| compound | case | functional | remark | result |
|---|---|---|---|---|
| CHCO(a) → CH(a) + CO(a) on the rhodium (111) surface | - | harmonic transition-state theory on optB88-vdW//rev-vdW-DF2 | the same calculation in rev-vdW-DF2 missed its lab check on barriers | log10 of the forward rate constant in s⁻¹ (200 °C) 10.1; log10 of the forward rate constant in s⁻¹ (300 °C) 10.6; log10 of the forward rate constant in s⁻¹ (400 °C) 11.0; log10 of the backward rate constant in s⁻¹ (300 °C, per site at unit coverages) 0.6 |
| reaction Ru(tmm)* → Ru(CH2C(CH)CH2)* + H* on Ru(0001) | tmm: trimethylenemethane | harmonic transition-state theory on rev-vdW-DF2 | this method missed its lab check on barriers | log10 of the forward rate constant in s⁻¹ (200 °C) 9.2; log10 of the forward rate constant in s⁻¹ (300 °C) 9.9; log10 of the forward rate constant in s⁻¹ (400 °C) 10.4; log10 of the backward rate constant in s⁻¹ (300 °C, per site at unit coverages) 6.4 |
| elementary step BCl(ads) + H(ads) → HCl(ads) + B(ads) on Mo(110) | - | harmonic transition-state theory on rev-vdW-DF2 | this method missed its lab check on barriers; probably too high; only an estimate, as no saddle converged | log10 of the forward rate constant in s⁻¹ (200 °C, per site at unit coverages) -7.0; log10 of the forward rate constant in s⁻¹ (300 °C, per site at unit coverages) -3.2; log10 of the forward rate constant in s⁻¹ (400 °C, per site at unit coverages) -0.5; log10 of the backward rate constant in s⁻¹ (300 °C, per site at unit coverages) 11.7 |
| Ir(CH2CHCH)(CO)3(a) → Ir(CO)3(a) + CH2CHCH(a) on the iridium (211) surface | - | harmonic transition-state theory on RPBE//rev-vdW-DF2 | the barrier may be far too high, as the path may not begin at the reactant's lowest pose; only an estimate, as no saddle converged | log10 of the forward rate constant in s⁻¹ (200 °C) 6.0; log10 of the forward rate constant in s⁻¹ (300 °C) 7.3; log10 of the forward rate constant in s⁻¹ (400 °C) 8.3; log10 of the backward rate constant in s⁻¹ (300 °C, per site at unit coverages) -7.7 |